Simulation summary

Q: What does DD-r2SCAN give for the niobium–indium complex (Nb_Hf–In_Hf) in monoclinic hafnia (total spin moment of 1 μB in the +1 charge state and 0 μB in the 0 charge state) (remark: the host itself traps this carrier about as well)?
A: The transition level ε(0/+1) measured from the VBM is 0.89 eV and the transition level ε(0/+1) measured down from the CBM is 5.69 eV.

Task: estimate the LDA on r2SCAN+rVV10 geometries result for a shorted capacitor of polar (Pca21) Hf0.5Zr0.5O2 (111) between Ru(0001) electrodes (6 cation planes thick, ordered alloy, hcp Ru strained to fit the film, abrupt single-domain model, polarization counted from cubic fluorite, with Sn in place of all the outermost cations at its top interface, at the bottom electrode) (remark: the same calculation in r2SCAN+rVV10 missed its lab check; includes any change in the interface's bonding).
Answer: change in electron Schottky barrier height on polarization reversal (P away from minus toward the electrode) -0.24 eV

Q: What does TASK on r2SCAN geometries give for GaAs (F-43m) with 6.25% of the Ga atoms replaced by Hf (1.4×10²¹ cm⁻³) (periodic charge-neutral doping, pristine r2SCAN lattice constants, SOC not included) (remark: not checked against measurements)?
A: The calculated mean in-gap impurity-band position ⟨EIB⟩ − E_VBM (majority spin) is 1.73 eV, the calculated lower edge of the majority-spin in-gap impurity band relative to the VBM is 1.47 eV, the calculated top of the spin-up (majority) in-gap impurity band, referenced to the valence band top is 1.90 eV, the majority-spin in-gap impurity band (IB) filling factor is 50 %, the weight of the majority-spin in-gap impurity states on the Hf site is 64 % and the in-gap IB weight on the NN atoms of Hf (majority spin, ↑) is 4 %.

Task: estimate the HSE06 result for H interstitial near the amorphous HfO2/amorphous SiO2 interface (d = 4.0 Å from interface 1 into a-HfO2, bonding: 1 O (q = +2), 3 Hf (q = -1)) (remark: one site in one model).
Answer: net spin polarization N↑ − N↓ in charge state +2 1 Bohr magnetons, shortest bond length of the H atom, to O, charge state +2 0.976 Å, IAO charge of the H atom, charge state +2 0.37 e and largest local magnetic moment by Hirshfeld analysis, on O, charge state +2 0.65 Bohr magnetons

Task: estimate the ωB97X-D3(BJ) result for the pre-reaction complex of the gas-phase protolysis Ti(CH3O)I3 + CH3OH → Ti(CH3O)2I2 + HI (singlet spin state).
Answer: entropy with respect to the infinitely separated reactants (298 K, 1 bar) -156.0 J/(mol K) and Hirshfeld fragment charge (first reactant) -0.19 e

Task: estimate the RPBE on rescaled rev-vdW-DF2 geometries result for In in place of one Mo atom 4.6 Å below the Si-terminated hexagonal MoSi2(10-11) surface (remark: the same calculation in rev-vdW-DF2 missed its lab check on pure metals).
Answer: ΔE for host + InH3(g) → host with In in place of one Mo + 3/2 H2(g) + Mo(s) 2.96 eV

Task: estimate the binary-encounter-Bethe (BEB) theory on G0W0 levels//ωB97X-D3(BJ) result for gaseous ZnCl(OMe) (name: chloro(methoxo)zinc) (remark: not checked against measurements).
Answer: position of the maximum in the electron ionisation cross-section 84 eV

Task: estimate the PBEsol on rescaled r2SCAN geometries result for one P atom captured by the Zr monovacancy in zirconium disilicide [Cmcm, orthorhombic] (P with 2 Si and 5 Zr neighbors, one Si having left its site to become an antisite on the Zr sublattice, including vacancy formation, P from PH3 with H2 as by-product, Zr chemical potential from pure Zr) (remark: not checked against measurements).
Answer: E_sol (no ZPE) 3.92 eV and heat of solution with the ZPE correction calculated in r2SCAN 3.74 eV

Task: estimate the r2SCAN+rVV10 on r2SCAN geometries result for the recoil ejection of MoCl from the surface of initially bare Mo(110), then modified (added Cl: 1.2 per nm²) (kick along the outward normal to the group MoCl as a whole with ligands that it shared with its neighbours, which has 10 Mo-Mo and 2 Cl-Mo bonds to the surface and whose Mo lies 1.92 Å below the highest atom, 0.84 nm² cell at 0 K) (remark: the same calculation in r2SCAN missed its lab check on differences between elements' cohesive energies).
Answer: single-point removal energy of neutral MoCl with no geometry optimization 8.77 eV

Q: What does rev-vdW-DF2 give for the band of the Al-O stretch of OH bonded to Al (mixed with the Al-O stretch of O bonded to Al, Ga and Zn; the higher in wavenumber of 2 such; one mode per cell) at the reacting site after the step O-AlMe(OiPr)* + H2O → O-Al(OH)(OiPr)* + CH4 (earlier: AlMe2(OiPr) monomer binds at O-H and loses Me as CH4) on a-InGaZnO4 with 6.9 surface OH sites per nm² (lateral cell size 1.2 nm²) (remark: such values missed their lab check in r2SCAN+rVV10; one small patch, and a learned potential made the glass; the product may have lower forms)?
A: The harm. freq. is 874 cm^-1.

Q: What does r2SCAN give for interstitially incorporated V in amorphous Si3N4 (charge state q = 0, arithmetic mean over cells) (remark: not checked against measurements; a learned potential made the glass; the guest binds to a flaw of the glass in some cells; a lower path may be missing)?
A: The Em for migration 10 Å away from the lowest-energy site is 3.60 eV.

Task: estimate the HSE06 ΔSCF result for an As atom (bonded to 1 Al at 2.50 Å, 1 Ga at 2.53 Å, 1 As at 2.54 Å and 1 In at 2.73 Å; 0.0 Å from the defect's centre; 1.1 Å into the In0.5Ga0.5As from the interface) at an As dangling bond (backed by one Al, one Ga and one In) (charge +1; 1.1 Å into the In0.5Ga0.5As from the interface) in a stack of Al2O3 on the As-terminated In0.5Ga0.5As(001) surface (remark: atoms' shifts narrowly missed their lab check; one small model of the interface; the alloy is an ordered stand-in).
Answer: EB(As 3d) − ⟨EB⟩(As 3d inside defect-free In0.5Ga0.5As) 0.96 eV

Q: What does RPBE//rev-vdW-DF2 give for the reaction HCOOH* → HCO* + OH* on Ru(10-15) precovered with 8.9 O per nm² (1.35 nm² cell) (remark: not checked against measurements; the layer rearranges into a higher form than its reference, and a lower one may exist; the search may have missed a lower arrangement of the layer)?
A: The ΔrE for separately adsorbed species is 0.40 eV.

Task: estimate the RPBE//rev-vdW-DF2 result for the reaction Hf(CH3)2Cp2* → Hf(cyclo[CCHCHCHCH])(CH3)2(Cp)* + H* on Hf/N-terminated HfN(100) (remark: an adsorbed state has a lower form, perhaps behind a barrier; the saddle has no imaginary mode on a rigid slab; the reactant is unbound in this method, so this means little).
Answer: activation energy from the adsorbed reactant 0.96 eV

Q: What does r2SCAN ΔSCF on HSE06 geometries give for an O atom (bonded to 1 H at 0.97 Å and 2 Hf at 2.23 to 2.25 Å; bonded to the added H; at the interface) at interstitial H (charge +1; 0.4 Å into the amorphous HfO2 from the interface) in a stack of amorphous HfO2 on an amorphous InGaZnO4 substrate (remark: atoms' shifts narrowly missed their lab check; one small model of the interface; includes a wider rearrangement of the stack)?
A: The core-level O 1s binding-energy shift (relative to the mean line inside the atom's own layer without the defect) is 1.64 eV.

Task: estimate the HSE06 result for aluminum replacing scandium in cubic scandia [Ia-3, cubic] (Sc site surrounded by 6 O atoms averaging 2.12 Å away, m_tot(q = +1) = 1 μB, m_tot(q = 0) = 0 μB, q = 0 not in its ground-state configuration).
Answer: transition level ε(0/+1) measured from the VBM 0.73 eV and transition level ε(0/+1) measured down from the CBM 4.98 eV

Task: estimate the DD-RSH-CAM result for a gold interstitial defect in zinc-blende cadmium sulphide [F-43m, cubic] (remark: a lower state may be missing; this method missed its lab check).
Answer: most positive thermodynamically stable charge state 1 e and lowest thermodynamically stable charge state 0.00 e

Q: What does LAK on r2SCAN geometries give for an In atom (neighbours O at 2.02, 2.05, 2.12 and 2.15 Å; nearest metal Zn at 3.14 Å; 3.97 Å from the defect) at an O vacancy with one H 2.2 Å away (charge 0; as H on metal; the missing O was bonded to 2 Ga and 1 Zn; the metals nearest to the vacant site are Ga at 1.9 Å, Zn at 2.5 Å, Ga at 2.7 Å, Zn at 3.1 Å and Zn at 3.2 Å) in amorphous indium gallium zinc oxide with an atomic ratio of In:Ga:Zn = 1:1:2 (remark: not checked against measurements; a learned potential made the glass; the isotropic part lacks core polarization; this form is never the stable one in HSE06)?
A: The isotropic part of the ¹¹⁵In hyperfine tensor is 33.0 MHz, the ¹¹⁵In hyperfine coupling tensor principal component (smallest in magnitude) is 31.2 MHz, the principal value of A(¹¹⁵In) with the second-largest magnitude is 31.9 MHz and the largest-magnitude eigenvalue of the In-115 hyperfine matrix is 35.9 MHz.

Q: What does r2SCAN give for potassium replacing molybdenum in dimolybdenum nitride [I41/amd, tetragonal] (remark: not checked against measurements; the host's order may not be its lowest; the perfect host can distort, which makes this less sure; the ideal crystal is unstable in this method)?
A: The defect formation energy of dissolved K, chemical potentials fixed by bulk K and bulk Mo is 2.87 eV.

Task: estimate the PBEsol ΔSCF on r2SCAN+rVV10 geometries result for a C atom (in a molecule with no bond to the surface; bonded to 3 H and C; one of 3 alike) of intact adsorbed (3-aminopropyl)triethoxysilane on silylated SiO2 (α-cristobalite, (101) face) with 2.4 –OSi(CH₃)₃ and 2.4 residual OH per nm² (0.61 nm⁻² coverage) (remark: its lab check passed, but had no case like this; one of several forms of this termination).
Answer: C 1s core ionization energy (relative to the vacuum level of the surface with no adsorbate, calibrated using one experimental peak) 290.02 eV

Q: What does r2SCAN give for an O atom (bonded to 4 In; 2.98 Å from the defect) at interstitial H (charge -1; as H on metal; nearest metals In at 1.8 Å, In at 2.1 Å, In at 2.8 Å, In at 3.1 Å and In at 3.2 Å) in amorphous ternary oxide containing indium and zinc in a mole ratio of 5 to 1 (remark: such values missed their lab check; a learned potential made the glass; usually not the lowest form at this charge)?
A: The ¹⁷O NMR quadrupolar coupling parameter C_Q is 1.85 MHz and the EFG asymmetry parameter η is 0.79.

Q: What does optB88-vdW//rev-vdW-DF2 give for Co/Si-terminated CoSi(100) precovered with 6.8 CH3 per nm², with a further CH3 adsorbed (simulation cell of 1.17 nm² in the surface plane) (remark: the same calculation in rev-vdW-DF2 missed its lab check on clean surfaces; the layer rearranges into a higher form than its reference, and a lower one may exist)?
A: The surface binding energy of the adsorbate, Eb (negative if bound) is -1.56 eV and the change in adsorption energy relative to the clean surface (positive = weaker binding) is 0.68 eV.

Q: What does rev-vdW-DF2 give for an ordered monolayer of the sulfonic acid C4H10O3S (R-SO3H → RSO3* + H*, R = butyl, H* on a surface anion) on pristine (10-10) face of AlN (2.59 molecules/nm², 2 per cell) (remark: not checked against measurements)?
A: The ΔE_rxn per molecule (vs uncoated surface + gas, negative if favourable) is -5.18 eV and the reaction energy per unit area relative to the uncoated surface and gas-phase molecules (negative = favorable) is -13.4 eV/nm².

Q: What does r2SCAN give for the hydrogen–carbon complex (H_i–C_As) in zinc-blende boron arsenide (-1 charge state, C_3v configuration) (remark: further local modes may be missing)?
A: The length of the H–B bond at the defect center in a supercell of 64 lattice sites with single-k-point sampling is 1.210 Å, the ⟨d(C–B)⟩ (defect C, 3 neighbors, 64-site cell, 1 k-point) is 1.639 Å and the net μ_spin is 1 Bohr magnetons.

Task: estimate the r2SCAN+rVV10 result for a lone Ir ad-atom on Au(111) (remark: functionals disagree on its spin).
Answer: d_min(adatom–Au) at the saddle point of the lowest-energy hopping path 2.53 Å, Δz from the clean surface's topmost atom, at the saddle point of the hop with the lowest activation energy 1.74 Å, q_Bader at the saddle point of the easiest hop 0.03 e and size of the adatom's Hirshfeld spin moment at the activated state of the easiest hop 1.45 Bohr magnetons

Task: estimate the PBEsol result for a single W adatom on the Cu_0.75Ge_0.25 top layer of Cu(111) (remark: not checked against measurements; the adatom is metastable, as it's lower once it enters or rearranges the surface; functionals disagree on its spin; the added element's arrangement is assumed).
Answer: lowest-barrier direction's hop activation energy 0.079 eV and Ea (exchange mechanism, adatom with surface atom) 0.082 eV

Q: What does PBEsol on HSE06 geometries give for an O vacancy (charge 0; 2.9 Å into the amorphous SiO2 from the interface; nearest its centre are Si at 1.2 Å, Si at 1.3 Å and O at 2.3 Å) in a stack of amorphous Al2O3 on an amorphous SiO2 substrate (remark: atoms' shifts narrowly missed their lab check; one small model of the interface)?
A: The defect-induced initial-state Si 2p core-level shift for one atom 1.2 Å from the defect center is 0.15 eV, the defect-induced initial-state Si 2p core-level shift for one atom 1.3 Å from the defect center is 0.25 eV, the change in O 1s binding energy on introducing the defect (initial-state model, single-atom value, 3rd highest among 3 kinds of site 2.3 Å from the defect centre) is 0.05 eV, the change in O 1s binding energy on introducing the defect (initial-state model, single-atom value, 2nd highest among 3 kinds of site 2.3 Å from the defect centre) is 0.25 eV, the initial-state ΔBE(O 1s) due to the defect (single atom, highest ΔBE of 3 site types 2.3 Å from defect center) is 0.38 eV and the defect-induced initial-state O 1s core-level shift for one atom 2.4 Å from the defect center is 0.31 eV.

Task: estimate the ωB97M-V/C-PCM//B3LYP-D4 result for the aqueous cleavage of the Ge-Ge bond of Ge(OGeH3)(GeH3)2-GeH3 (a cluster model of germanium under its native oxide) by OH⁻ (3 further explicit waters, etchant at 1 mol/L, direct path with no adduct) (remark: this method missed its lab check; ωB97M-V's barriers for Ge and SiGe are far above those from measured etch rates).
Answer: effective activation Gibbs energy at 25 °C (maximum rise above the lowest preceding minimum, reactants included) 76.1 kJ/mol and log10 k (Eyring, per bond, k in s⁻¹, 25 °C, 1 M etchant) -0.5

Q: What does HSE06 give for Li on Ga's site next to interstitial Li in wurtzite GaN [P63mc] (in its lowest form at each charge) (remark: not checked against measurements)?
A: The lowest eigenvalue of the elastic dipole tensor in charge state 0 (positive for lattice expansion) is 4.2 eV, the P2 (q = 0), elastic dipole tensor eigenvalue with P1 ≤ P2 ≤ P3 (positive for expansion) is 7.3 eV and the maximum eigenvalue of the elastic dipole tensor Pij for q = 0 (positive = expansive) is 10.0 eV.

Q: What does optB88-vdW//rev-vdW-DF2 give for cyclo[CH(SiH)CHCHCHCH]* -> (Cp)* + SiH* on Si-terminated Mo5Si3(110) (remark: the same calculation in rev-vdW-DF2 missed its lab check)?
A: The activation energy from the adsorbed reactant is 0.96 eV.

Task: estimate the r2SCAN+rVV10 result for the etch step (*Si)2(*SiH)SiI + HI(g) → (*Si)(*SiH)SiI2 + *SiH (HI breaking the Si-Si back bond) on H-terminated Si(100)-(2×1) (one H per dimer atom) (periodic slab with a lateral area of 1.18 nm²) (remark: this method missed its lab check on barriers; a lower path may exist).
Answer: E(TS) − E(adsorbed reactants) 1.58 eV, energy of the transition state with respect to the infinitely separated reactants 1.38 eV, backward barrier 0.38 eV and overall reaction barrier, taken as the greatest climb from any state to one after it 1.58 eV

Q: What does PBEsol give for rock salt GaN with Cr on 4.17% of the cation sites (stress-free, one quasi-random Ga46Cr2N48 cell) (remark: the same calculation in HSE06 missed its lab check)?
A: The calculated Eg (counting any defect levels) is 0.04 eV.